Simulation summary

* Ti2NbIn(001) surface (Cmcm), 7.1 Å thin film: DFT-HSE06 density of states within about 0.2 eV of the Fermi level 0.922 states/eV per atom